Computed values

| crystal | system | functional | remark | total spin population on the C atoms [electrons] | total spin population on the Rh atoms [electrons] | total spin population on the Si atoms [electrons] |
|---|---|---|---|---|---|---|
| 4H-SiC | Rh interstitial defect, 4H structure, defect charge +1, spin state S = 1, point group ≈ C_3v | PBEsol on HSE06 geometries | the ground state is unsure | 0.62 | 0.91 | 0.48 |